Simulation summary

[TASK] HfSn2S4Se2 (P-3m1): hole effective mass mh* harmonically averaged over directions = 0.561 mₑ, median photon energy of the optical transitions = 6.257 eV